Q: What does r²SCAN+rVV10 on rescaled r²SCAN geometries give for oxygen at an interstitial site (O(i)) in tantalum hemicarbide (space group P-3m1, trigonal) (at 1 bar O2, assuming no compound formation) (remark: not checked against measurements; beyond the dilute limit, so only a formal value)?
A: The log₁₀ solubility of O (O/host atomic ratio) at 100 °C is 26.6, the log₁₀ solubility of O (O/host atomic ratio) at 400 °C is 12.5 and the log₁₀ solubility of O (O/host atomic ratio) at 800 °C is 6.1.

Task: estimate the RPBE on rescaled r²SCAN geometries result for interstitial O in ZrC (space group Fm-3m) (O takes a site of C and pushes that atom out, under 1 bar each of H2O and H2, if no compound forms) (remark: not checked against measurements).
Answer: log₁₀ solubility of O (O/host atomic ratio) at 100 °C -20.5, log₁₀ solubility of O (O/host atomic ratio) at 400 °C -11.7 and log₁₀ solubility of O (O/host atomic ratio) at 800 °C -7.4